Relaxed structures from a DFT study of interstitial H in amorphous Ga-Sn-Zn oxide (Ga:Sn:Zn = 1:2:4)

They can include metastable forms and reference structures, such as a clean host or a free molecule. Learned potentials proposed many of the starting structures, and made any amorphous part.

A periodic cell (Ga10O95Sn20Zn40), relaxed in r2SCAN:
165
Lattice="12.7109 0 0 0 12.7109 0 0 0 12.7109" pbc="T T T"
Zn 1.808 3.193 0.088
O 1.865 11.438 0.211
O 9.53 0.529 0.263
Ga 3.405 9.29 0.327
Zn 11.471 0.506 0.374
O 12.549 3.615 0.396
O 1.324 6.134 0.415
O 4.314 7.608 0.355
O 11.458 11.147 0.475
O 6.978 12.29 0.585
Ga 2.263 0.37 0.967
Zn 3.154 5.949 0.973
O 0.368 0.811 1.233
Zn 5.828 1.172 1.183
O 5.9 3.056 1.212
O 9.827 8.364 1.187
O 8.666 4.331 1.308
O 11.197 6.019 1.254
Sn 0.369 10.225 1.291
O 1.862 8.918 1.364
O 6.551 6.568 1.473
Ga 10.119 10.125 1.493
Sn 5.683 10.994 1.535
Zn 8.366 7.189 1.645
O 4.469 12.623 1.695
Sn 0.249 5.101 1.759
O 6.812 9.313 1.794
Zn 8.542 0.063 1.869
O 2.047 4.016 1.895
O 4.188 9.692 2.177
Sn 5.277 7.881 2.332
Sn 7.377 3.41 2.511
Ga 10.024 5.005 2.512
O 11.699 9.551 2.617
O 2.343 1.017 2.71
O 7.343 1.383 2.694
O 3.85 6.465 2.771
O 9.145 11.137 2.76
O 1.134 11.289 2.838
O 11.625 4.342 3.137
Sn 0.358 0.526 3.239
Ga 2.331 2.911 3.349
O 9.199 6.449 3.301
O 0.753 6.522 3.266
Zn 2.566 9.961 3.348
O 11.038 0.497 3.361
Zn 12.138 7.909 3.435
Zn 7.629 9.839 3.514
Zn 3.949 0.366 3.582
O 6.27 11.417 3.593
O 9.076 3.516 3.737
O 4.075 2.333 3.975
O 0.684 2.405 4.004
O 6.446 4.144 4.155
O 5.86 8.476 4.216
Zn 10.012 1.901 4.251
Sn 2.512 6.496 4.318
Zn 6.847 0.381 4.362
Zn 9.988 11.84 4.401
O 2.627 4.467 4.51
O 3.531 11.418 4.542
O 2.933 8.487 4.661
Zn 12.246 3.632 4.836
Sn 4.584 4.031 4.928
Zn 9.415 7.514 4.918
O 8.646 9.356 5.036
Zn 5.189 10.337 4.973
O 0.724 0.021 5.179
O 8.63 0.687 5.152
Zn 8.205 4.456 5.186
O 11.353 7.985 5.25
Zn 6.064 7.041 5.483
O 4.442 5.98 5.592
O 7.937 6.218 5.734
O 11.11 2.104 5.881
O 0.925 9.955 5.871
O 6.125 1.306 6.028
O 1.42 6.812 6.081
Zn 11.673 9.783 6.062
Sn 2.167 11.622 6.062
O 10.829 11.663 6.128
Zn 12.157 6.571 6.327
O 11.991 4.659 6.418
Sn 2.24 8.579 6.636
Sn 12.227 0.634 6.694
Ga 7.886 9.294 6.711
O 6.216 10.424 6.657
Sn 7.937 1.655 6.838
O 8.779 3.426 6.793
O 4.395 3.552 6.824
O 3.318 0.327 6.992
O 3.343 10.301 7.111
O 6.638 7.929 7.244
Zn 10.667 3.437 7.32
O 9.266 7.919 7.313
Sn 4.684 1.7 7.487
O 0.663 2.048 7.571
Zn 3.837 5.633 7.564
Zn 5.111 9.028 7.715
O 0.91 12.055 7.701
Zn 0.593 3.911 7.836
Sn 7.983 6.449 7.754
O 3.682 7.645 7.798
O 6.458 5.267 8.042
O 8.29 0.2 8.089
O 11.259 10.02 8.085
O 8.429 10.287 8.17
Sn 9.915 11.594 8.182
O 11.723 6.885 8.329
Zn 6.836 11.466 8.306
O 11.11 0.488 8.366
O 1.826 5.216 8.442
Zn 1.95 0.964 8.483
O 6.596 2.467 8.483
O 1.348 8.785 8.508
Zn 0.36 10.431 8.643
Zn 3.885 11.494 8.691
O 5.432 0.135 8.771
Zn 10.422 8.407 8.78
Zn 0.836 6.905 8.916
O 3.407 2.184 9.008
O 11.532 3.938 9.084
O 9.028 5.684 9.226
O 4.281 5.069 9.444
Ga 10.817 5.649 9.39
O 4.618 9.789 9.48
Sn 6.031 4.183 9.598
Zn 3.054 8.452 9.655
Ga 6.486 1.191 9.912
O 2.751 12.35 10.056
Zn 11.738 0.16 10.171
O 10.021 11.66 10.311
Sn 2.544 4.95 10.382
O 6.904 11.278 10.435
O 2.052 6.892 10.507
O 0.091 11.199 10.472
O 10.254 8.517 10.716
Zn 3.503 1.49 10.758
O 5.46 2.496 10.837
O 1.205 3.537 10.789
O 7.972 1.07 10.894
Ga 5.758 9.917 10.931
O 11.638 5.859 11.059
O 6.638 8.329 11.12
Ga 1.847 11.148 11.11
Sn 11.893 3.685 11.233
O 11.532 1.621 11.332
O 2.446 9.387 11.339
Zn 11.177 10.199 11.323
O 9.849 3.775 11.38
O 6.565 4.998 11.397
Zn 8.451 8.628 11.608
Sn 8.39 11.952 11.644
Zn 9.475 2.002 11.676
Zn 8.476 4.893 12.069
Zn 1.239 7.74 12.12
O 3.473 4.595 12.174
O 8.841 6.738 12.287
Zn 6.08 6.871 12.256
Zn 5.194 3.823 12.384
Sn 10.825 7.264 12.419
O 12.312 8.711 12.43
O 4.822 10.431 12.441
O 2.925 1.617 12.523
O 8.956 10.311 12.548

A periodic cell (Ga10HO95Sn20Zn40, charge +1), relaxed in r2SCAN:
166
Lattice="12.7109 0 0 0 12.7109 0 0 0 12.7109" pbc="T T T"
Zn 1.739 3.206 0.032
O 9.501 0.493 0.285
O 12.488 3.653 0.323
O 1.346 6.077 0.337
O 1.861 11.361 0.292
Zn 11.42 0.461 0.443
O 4.276 7.637 0.411
Ga 3.33 9.329 0.359
O 11.445 11.12 0.501
O 6.975 12.255 0.565
Zn 5.739 1.242 0.773
Ga 2.165 0.349 0.998
Zn 3.161 5.922 0.952
O 5.863 3.162 1.21
O 1.745 8.787 1.241
O 0.296 0.764 1.32
O 11.292 6.247 1.284
Sn 0.305 10.136 1.314
O 8.588 4.555 1.506
Ga 10.034 10.14 1.55
Sn 5.53 11.111 1.524
O 4.413 0.055 1.611
O 6.508 6.624 1.618
H 8.029 9.007 1.555
Sn 0.247 5.094 1.684
O 6.548 9.424 1.733
Zn 8.434 0.143 1.895
O 2.008 3.965 1.875
Zn 8.423 6.828 1.861
O 8.849 8.716 2.042
O 4.002 9.783 2.191
O 11.504 9.238 2.328
Sn 5.155 7.966 2.387
Sn 7.256 3.424 2.557
O 7.261 1.441 2.701
O 2.292 0.942 2.769
Ga 10.008 4.831 2.767
O 3.766 6.484 2.772
O 9.12 11.269 2.753
O 0.944 11.15 2.94
O 11.644 4.133 2.988
Zn 11.641 7.52 3.209
Sn 0.343 0.471 3.319
Ga 2.298 2.877 3.338
O 0.617 6.363 3.317
O 9.725 6.519 3.42
Zn 3.994 0.406 3.541
O 11.063 0.474 3.472
Zn 7.606 9.915 3.467
Zn 2.487 10.036 3.493
O 6.176 11.518 3.578
O 9.025 3.519 3.847
O 4.05 2.355 3.966
O 0.675 2.379 4.084
Zn 10.083 1.918 4.204
O 6.378 4.161 4.208
O 5.824 8.581 4.231
Sn 2.412 6.497 4.3
Zn 6.739 0.485 4.387
O 2.541 4.456 4.529
Zn 9.93 11.793 4.46
O 2.901 8.475 4.642
O 3.521 11.499 4.575
Zn 12.468 3.851 4.729
O 8.62 0.582 4.951
Sn 4.502 4.034 4.971
Zn 9.442 7.681 5.027
O 8.653 9.536 5.034
Zn 5.202 10.457 5.021
O 11.412 8.063 5.194
O 0.743 0.034 5.26
Zn 8.005 4.405 5.343
Zn 5.989 7.096 5.457
O 4.394 5.995 5.566
O 7.909 6.287 5.581
O 1.016 10.043 5.921
Zn 11.776 9.81 6.02
O 10.704 1.868 6.143
O 1.419 6.827 6.107
O 6.344 1.43 6.204
O 10.864 11.635 6.169
Sn 2.251 11.717 6.162
O 11.966 4.668 6.325
Zn 12.157 6.628 6.251
Sn 2.279 8.607 6.628
Sn 8.341 1.522 6.682
Ga 7.851 9.481 6.671
O 6.245 10.582 6.699
Sn 12.207 0.601 6.758
O 8.673 3.461 6.909
O 4.393 3.566 6.872
O 3.467 0.39 7.104
O 3.425 10.325 7.118
Zn 10.631 3.491 7.238
O 9.359 7.952 7.175
O 6.677 8.054 7.163
O 0.647 2.093 7.483
Zn 3.812 5.665 7.539
Sn 8.018 6.574 7.594
Sn 4.854 1.791 7.656
Zn 5.133 9.104 7.717
Zn 0.571 3.942 7.796
O 6.459 5.407 7.809
O 3.729 7.672 7.77
O 1.012 12.133 7.785
O 8.443 0.154 8.043
O 11.366 9.989 8.104
O 8.478 10.241 8.226
O 11.734 6.811 8.27
Sn 10.001 11.516 8.256
Zn 2.025 1.138 8.439
O 1.883 5.18 8.38
Zn 6.941 11.534 8.435
O 11.222 0.374 8.486
O 1.376 8.771 8.495
Zn 10.503 8.378 8.684
Zn 0.458 10.464 8.662
Zn 3.976 11.545 8.728
O 5.561 0.191 8.891
Zn 0.861 6.884 8.864
O 6.401 2.682 8.978
O 11.452 3.905 9.011
O 3.482 2.218 9.164
O 8.93 5.751 9.162
Ga 10.741 5.609 9.283
Sn 6.227 4.581 9.523
O 4.361 5.192 9.459
O 4.647 9.781 9.499
Zn 3.076 8.434 9.642
O 2.818 12.276 10.114
Ga 6.42 1.246 10.197
Zn 11.816 0.082 10.285
Sn 2.579 4.904 10.325
O 10.061 11.556 10.386
O 2.051 6.847 10.459
O 0.138 11.145 10.519
O 6.997 11.11 10.501
O 10.22 8.364 10.617
O 1.158 3.553 10.698
O 8.073 0.937 10.806
Zn 3.519 1.287 10.86
O 11.629 5.76 10.928
Ga 5.736 9.863 10.985
Sn 11.866 3.623 11.154
O 6.611 8.242 11.165
Ga 1.885 11.116 11.165
O 11.489 1.597 11.344
O 2.45 9.344 11.327
Zn 11.176 10.129 11.325
O 9.81 3.77 11.447
O 6.637 4.961 11.443
Zn 8.454 8.534 11.457
O 5.347 1.803 11.572
Zn 9.464 1.95 11.617
Sn 8.426 11.854 11.713
O 3.475 4.55 12.125
Zn 1.292 7.739 12.107
Zn 8.531 4.947 12.2
Sn 10.96 7.132 12.227
Zn 5.169 3.731 12.273
O 12.256 8.662 12.29
Zn 6.045 6.937 12.44
O 4.741 10.461 12.423
O 2.64 1.566 12.489
O 8.974 6.842 12.533
O 9.056 10.129 12.553

A periodic cell (Ga10HO95Sn20Zn40, charge +1), relaxed in HSE06:
166
Lattice="12.7109 0 0 0 12.7109 0 0 0 12.7109" pbc="T T T"
Zn 1.766 3.262 0.035
O 9.502 0.488 0.228
O 12.497 3.67 0.345
O 1.804 11.402 0.276
Zn 11.412 0.462 0.396
O 1.346 6.084 0.351
O 4.254 7.678 0.433
Ga 3.327 9.366 0.367
O 11.442 11.12 0.494
O 6.997 12.238 0.552
Zn 5.768 1.222 0.726
Ga 2.051 0.391 0.972
Zn 3.158 5.934 0.968
O 5.95 3.119 1.194
O 1.739 8.84 1.235
O 0.235 0.791 1.34
O 11.288 6.227 1.273
Sn 0.286 10.154 1.323
O 8.589 4.578 1.514
H 8.007 9.028 1.538
Ga 10.029 10.15 1.542
Sn 5.55 11.117 1.54
O 6.491 6.661 1.623
O 4.503 0.07 1.655
Sn 0.252 5.107 1.711
O 6.529 9.421 1.733
Zn 8.474 0.135 1.845
O 2.017 3.996 1.879
Zn 8.421 6.837 1.85
O 8.833 8.738 2.005
O 4.006 9.804 2.199
O 11.495 9.252 2.322
Sn 5.135 7.988 2.412
Sn 7.301 3.415 2.565
O 2.273 0.938 2.727
O 7.4 1.449 2.742
Ga 10.034 4.858 2.75
O 3.771 6.51 2.782
O 9.127 11.274 2.764
O 0.923 11.168 2.934
O 11.672 4.2 3.047
Zn 11.651 7.54 3.222
Sn 0.325 0.49 3.328
Ga 2.299 2.902 3.335
O 0.654 6.441 3.267
O 9.719 6.542 3.4
Zn 3.952 0.411 3.526
O 11.044 0.488 3.461
Zn 7.62 9.9 3.469
Zn 2.478 10.05 3.494
O 6.214 11.485 3.598
O 9.045 3.548 3.831
O 4.027 2.362 3.963
O 0.702 2.369 4.058
O 6.391 4.098 4.219
O 5.818 8.562 4.24
Zn 6.822 0.447 4.34
Zn 10.021 1.903 4.266
Sn 2.405 6.503 4.287
O 2.582 4.484 4.504
Zn 9.946 11.836 4.457
O 2.896 8.472 4.643
O 3.516 11.503 4.59
Zn 12.305 3.642 4.833
Sn 4.509 4.022 4.971
Zn 9.453 7.666 5.035
O 8.631 9.495 5.045
Zn 5.201 10.453 5.028
O 8.628 0.648 5.121
O 11.418 8.045 5.21
O 0.767 0.032 5.251
Zn 8.042 4.387 5.336
Zn 6.014 7.074 5.465
O 4.435 5.964 5.582
O 7.943 6.256 5.607
O 11.095 2.063 5.925
O 1.018 10.024 5.907
Zn 11.777 9.807 6.019
O 1.444 6.823 6.1
O 6.178 1.375 6.185
Sn 2.234 11.692 6.162
O 10.867 11.662 6.16
Zn 12.181 6.598 6.253
O 11.98 4.667 6.391
Sn 2.283 8.601 6.62
Sn 12.258 0.629 6.742
Ga 7.85 9.433 6.684
O 6.23 10.523 6.721
Sn 8.047 1.529 6.806
O 8.722 3.353 6.873
O 4.36 3.536 6.86
O 3.405 0.352 7.141
O 3.404 10.313 7.118
O 6.682 8.005 7.196
O 9.339 7.953 7.191
Zn 10.661 3.405 7.286
Zn 3.776 5.659 7.524
O 0.682 2.06 7.594
Sn 8.038 6.549 7.606
Sn 4.744 1.766 7.665
Zn 5.131 9.068 7.732
Zn 0.592 3.927 7.808
O 6.53 5.328 7.8
O 3.716 7.67 7.768
O 0.965 12.095 7.763
O 8.382 0.154 8.092
O 11.336 10.006 8.08
O 8.489 10.259 8.195
Sn 9.987 11.542 8.194
O 11.752 6.828 8.287
O 11.15 0.442 8.402
O 1.891 5.185 8.409
Zn 6.915 11.487 8.442
Zn 1.997 1.046 8.544
O 1.38 8.77 8.482
Zn 10.506 8.383 8.68
Zn 0.425 10.437 8.654
Zn 3.95 11.525 8.728
O 5.521 0.167 8.875
O 6.409 2.616 8.893
Zn 0.88 6.887 8.871
O 11.462 3.885 9.052
O 8.983 5.741 9.135
O 3.471 2.203 9.19
Ga 10.784 5.601 9.277
O 4.371 5.152 9.435
Sn 6.212 4.504 9.483
O 4.645 9.782 9.509
Zn 3.063 8.455 9.647
O 2.763 12.29 10.098
Zn 11.762 0.105 10.204
Ga 6.401 1.21 10.163
Sn 2.603 4.934 10.342
O 10.048 11.578 10.334
O 2.077 6.864 10.474
O 6.986 11.126 10.498
O 0.101 11.163 10.493
O 10.234 8.367 10.618
O 1.174 3.616 10.738
O 8.049 0.947 10.801
Zn 3.523 1.279 10.888
O 11.636 5.762 10.937
Ga 5.727 9.891 10.995
Sn 11.881 3.636 11.184
O 6.618 8.282 11.171
Ga 1.833 11.129 11.161
O 11.512 1.604 11.317
O 2.441 9.38 11.335
Zn 11.16 10.137 11.318
O 6.679 4.845 11.366
O 5.351 1.795 11.54
O 9.841 3.769 11.474
Zn 8.473 8.54 11.454
Zn 9.472 1.952 11.558
Sn 8.433 11.866 11.679
O 3.522 4.577 12.124
Zn 1.291 7.75 12.131
Zn 8.533 4.941 12.186
Sn 10.965 7.123 12.227
Zn 5.218 3.743 12.287
O 12.242 8.651 12.301
O 4.744 10.484 12.439
O 2.615 1.585 12.491
O 8.984 6.843 12.518
Zn 6.036 7.071 12.492
O 9.07 10.156 12.526

A periodic cell (Ga10HO95Sn20Zn40, charge +1), relaxed in r2SCAN:
166
Lattice="12.7109 0 0 0 12.7109 0 0 0 12.7109" pbc="T T T"
O 9.585 0.491 0.282
Zn 1.287 2.739 0.261
O 2.017 11.409 0.336
O 12.232 3.625 0.447
Ga 3.363 9.282 0.352
Zn 11.517 0.593 0.489
O 1.222 6.111 0.485
O 4.209 7.59 0.501
O 11.671 11.256 0.562
O 7.062 12.152 0.566
Zn 5.866 1.158 0.842
Ga 2.57 0.317 1.056
Zn 3.046 5.856 1.071
O 0.488 0.938 1.247
O 1.725 8.824 1.232
O 5.803 3.08 1.302
O 9.79 8.349 1.39
O 8.577 4.329 1.473
O 11.224 6.168 1.506
Ga 10.21 10.18 1.464
Sn 0.472 10.314 1.469
Sn 5.673 10.97 1.528
O 6.46 6.569 1.601
Zn 8.163 7.393 1.627
O 4.481 12.644 1.623
O 1.962 3.892 1.83
Sn 0.182 5.012 1.783
Zn 8.528 0.121 1.882
O 6.784 9.28 1.878
O 4.089 9.732 2.193
Sn 5.152 7.888 2.431
Sn 7.243 3.351 2.615
O 11.695 9.557 2.584
O 7.246 1.344 2.657
Ga 9.863 4.985 2.697
O 9.23 11.194 2.708
O 2.437 1.024 2.786
O 3.732 6.441 2.853
O 1.207 11.332 2.993
O 11.412 4.069 3.124
Zn 11.152 7.744 3.053
Sn 0.48 0.617 3.275
O 11.18 0.652 3.336
Ga 2.403 2.921 3.355
O 9.412 6.622 3.397
Zn 7.723 10 3.454
Zn 4.1 0.414 3.613
O 0.634 5.952 3.589
Zn 2.634 10.047 3.565
O 6.238 11.452 3.557
O 8.946 3.528 3.88
O 4.141 2.344 4.026
Zn 10.588 2.381 3.991
O 0.694 2.532 4.032
O 6.359 4.196 4.224
O 5.704 8.511 4.296
Zn 10.105 12.004 4.33
Zn 6.786 0.427 4.397
Sn 2.454 6.452 4.428
O 2.619 4.396 4.608
O 3.625 11.497 4.615
Zn 0.042 4.243 4.662
O 2.857 8.462 4.692
O 8.638 0.443 4.902
O 8.597 9.418 5.003
Zn 5.27 10.391 5.014
Sn 4.562 4.002 5.079
Zn 9.365 7.582 5.104
O 11.354 8.082 5.143
O 0.855 0.166 5.23
Zn 8 4.375 5.362
Zn 5.924 7.07 5.53
O 4.324 5.978 5.687
O 7.789 6.227 5.667
Zn 11.798 9.859 5.886
O 1.042 10.11 5.924
O 10.734 1.948 6.041
O 10.98 11.723 6.073
O 6.454 1.449 6.169
O 1.407 6.851 6.202
Sn 2.303 11.768 6.165
O 11.995 4.762 6.344
Zn 12.119 6.72 6.268
Sn 8.521 1.528 6.533
Ga 7.829 9.461 6.647
Sn 12.269 0.703 6.695
Sn 2.257 8.655 6.682
O 6.256 10.571 6.711
O 3.515 0.467 7.026
O 4.468 3.536 6.966
O 8.71 3.476 6.951
Zn 10.659 3.594 7.187
O 9.322 7.856 7.153
O 6.654 8.059 7.228
O 3.42 10.368 7.179
O 0.662 2.211 7.466
Sn 4.977 1.732 7.639
Zn 3.659 5.704 7.634
Sn 7.936 6.541 7.644
Zn 0.51 4.051 7.838
O 3.685 7.707 7.833
Zn 5.114 9.116 7.753
O 1.062 12.238 7.767
O 8.51 0.188 7.959
O 6.409 5.4 7.983
O 11.416 10.057 8.021
O 8.587 10.249 8.127
Sn 10.069 11.591 8.168
Zn 2.099 1.277 8.323
O 11.265 0.475 8.41
O 11.668 6.938 8.364
Zn 7.043 11.53 8.418
O 1.774 5.254 8.544
O 1.36 8.845 8.541
Zn 10.434 8.53 8.587
Zn 0.481 10.567 8.641
Zn 4.026 11.52 8.801
O 5.627 0.122 8.889
O 6.406 2.635 9.023
Zn 0.796 6.985 8.953
O 11.411 4.065 9.056
O 3.581 2.162 9.165
Ga 10.711 5.755 9.421
O 8.868 6.016 9.358
O 4.184 5.167 9.494
O 4.665 9.755 9.545
Sn 5.996 4.475 9.606
Zn 3.049 8.465 9.705
Zn 11.856 0.195 10.21
Ga 6.427 1.202 10.224
O 2.912 12.272 10.178
O 10.156 11.598 10.29
Sn 2.463 4.995 10.533
O 9.798 8.404 10.486
O 7.106 10.942 10.471
O 0.21 11.258 10.514
O 1.943 6.931 10.583
Zn 8.139 7.345 10.728
O 8.09 0.858 10.788
Zn 3.525 1.303 10.871
O 1.087 3.608 10.926
H 9.5 9.225 10.938
O 6.391 7.925 11.047
Ga 5.849 9.696 10.963
O 11.434 5.875 11.139
Sn 11.761 3.731 11.209
Ga 1.936 11.154 11.205
O 11.555 1.654 11.349
O 9.712 3.704 11.335
O 2.446 9.38 11.373
O 6.532 4.851 11.486
Zn 11.342 10.372 11.452
O 5.391 1.722 11.634
Zn 9.495 1.883 11.594
Sn 8.491 11.802 11.667
O 3.646 4.841 12.171
Zn 1.121 7.765 12.209
O 12.066 8.646 12.185
Zn 8.402 4.698 12.283
Zn 4.987 3.567 12.407
O 8.804 6.591 12.402
Zn 5.766 6.656 12.407
O 9.371 10.238 12.448
O 4.909 10.282 12.458
O 2.801 1.659 12.568
Sn 10.698 7.244 12.557

A periodic cell (Ga10HO95Sn20Zn40, charge +1), relaxed in HSE06:
166
Lattice="12.7109 0 0 0 12.7109 0 0 0 12.7109" pbc="T T T"
O 9.581 0.483 0.259
Zn 1.286 2.757 0.263
O 1.996 11.421 0.343
O 12.235 3.649 0.448
Ga 3.359 9.286 0.361
Zn 11.517 0.589 0.482
O 1.218 6.13 0.514
O 4.207 7.601 0.514
O 11.678 11.25 0.554
O 7.051 12.147 0.562
Zn 5.853 1.154 0.823
Ga 2.546 0.328 1.05
Zn 3.047 5.877 1.072
O 1.712 8.854 1.232
O 0.478 0.939 1.265
O 5.833 3.071 1.29
O 9.789 8.352 1.381
O 8.566 4.343 1.488
O 11.236 6.18 1.523
Ga 10.211 10.179 1.454
Sn 0.47 10.338 1.479
Sn 5.66 10.978 1.53
O 6.452 6.598 1.609
O 4.472 12.643 1.615
Zn 8.19 7.347 1.672
O 1.945 3.892 1.84
Sn 0.185 5.019 1.793
Zn 8.523 0.115 1.856
O 6.757 9.303 1.893
O 4.082 9.738 2.193
Sn 5.149 7.907 2.434
Sn 7.251 3.343 2.614
O 11.695 9.563 2.566
O 7.271 1.353 2.66
Ga 9.862 4.973 2.713
O 9.24 11.199 2.7
O 2.429 1.028 2.778
O 3.73 6.468 2.861
Zn 11.158 7.75 3.049
O 1.193 11.34 3.002
O 11.419 4.079 3.129
Sn 0.484 0.625 3.285
O 11.197 0.663 3.344
Ga 2.4 2.923 3.356
O 9.396 6.618 3.382
Zn 7.725 10.034 3.442
Zn 4.076 0.403 3.605
O 0.657 5.945 3.595
Zn 2.629 10.045 3.569
O 6.222 11.473 3.558
O 8.949 3.534 3.875
O 4.132 2.347 4.016
Zn 10.595 2.384 4.007
O 0.703 2.528 4.043
O 6.352 4.162 4.218
O 5.679 8.502 4.298
Zn 10.121 12.022 4.327
Zn 6.817 0.434 4.392
Sn 2.466 6.453 4.434
O 2.633 4.402 4.601
O 3.612 11.488 4.623
Zn 0.059 4.249 4.666
O 2.844 8.458 4.703
O 8.657 0.452 4.915
O 8.562 9.4 4.994
Zn 5.272 10.392 5.012
Sn 4.559 3.99 5.074
Zn 9.355 7.583 5.097
O 11.348 8.074 5.137
O 0.852 0.16 5.233
Zn 7.984 4.351 5.367
Zn 5.927 7.062 5.527
O 4.329 5.958 5.685
O 7.791 6.203 5.682
Zn 11.81 9.855 5.888
O 1.054 10.111 5.937
O 10.74 1.932 6.052
O 10.988 11.719 6.077
O 6.473 1.423 6.188
O 1.418 6.86 6.202
Sn 2.307 11.77 6.169
O 11.99 4.758 6.346
Zn 12.131 6.716 6.267
Sn 8.528 1.512 6.544
Ga 7.824 9.452 6.645
Sn 12.273 0.694 6.692
Sn 2.265 8.661 6.684
O 6.251 10.553 6.72
O 8.714 3.447 6.943
O 4.507 3.511 6.946
O 3.511 0.504 6.959
O 9.309 7.854 7.146
Zn 10.664 3.576 7.193
O 6.658 8.047 7.226
O 3.413 10.38 7.194
O 0.637 2.219 7.454
Sn 4.985 1.712 7.626
Zn 3.653 5.712 7.639
Sn 7.935 6.541 7.643
O 3.683 7.713 7.823
Zn 5.12 9.106 7.763
O 1.075 12.248 7.757
Zn 0.493 4.06 7.856
O 8.535 0.187 7.965
O 6.418 5.417 8.021
O 11.417 10.056 8.021
O 8.599 10.259 8.101
Sn 10.081 11.585 8.166
Zn 2.112 1.314 8.252
O 11.282 0.451 8.402
O 11.67 6.935 8.373
Zn 7.058 11.532 8.412
O 1.371 8.849 8.535
O 1.771 5.256 8.555
Zn 10.43 8.525 8.573
Zn 0.485 10.574 8.634
Zn 4.032 11.497 8.828
O 5.627 0.115 8.88
Zn 0.802 6.993 8.949
O 6.396 2.632 9.022
O 3.596 2.127 9.14
O 11.403 4.069 9.071
O 8.879 6.032 9.342
Ga 10.714 5.76 9.432
O 4.171 5.125 9.493
Sn 5.983 4.458 9.603
O 4.675 9.734 9.559
Zn 3.044 8.474 9.712
Zn 11.858 0.193 10.206
Ga 6.411 1.201 10.218
O 2.923 12.242 10.198
O 10.148 11.604 10.282
Sn 2.458 5.009 10.538
O 9.786 8.423 10.466
O 7.111 10.937 10.476
O 0.21 11.253 10.513
O 1.943 6.932 10.589
Zn 8.157 7.343 10.737
O 8.067 0.848 10.791
Zn 3.517 1.285 10.857
O 1.072 3.646 10.925
H 9.491 9.24 10.91
Ga 5.855 9.697 10.978
O 6.41 7.935 11.059
Sn 11.755 3.739 11.22
O 11.416 5.869 11.153
Ga 1.925 11.149 11.219
O 11.567 1.662 11.344
O 9.719 3.691 11.346
O 2.444 9.382 11.388
Zn 9.507 1.86 11.546
O 6.528 4.84 11.466
Zn 11.336 10.363 11.45
O 5.375 1.728 11.619
Sn 8.489 11.802 11.661
O 3.627 4.835 12.171
Zn 1.112 7.774 12.219
O 12.044 8.623 12.167
Zn 8.406 4.689 12.284
Zn 5.001 3.587 12.411
O 8.82 6.582 12.407
Zn 5.784 6.692 12.423
O 9.375 10.253 12.443
O 2.77 1.647 12.547
O 4.91 10.277 12.467
Sn 10.7 7.233 12.578
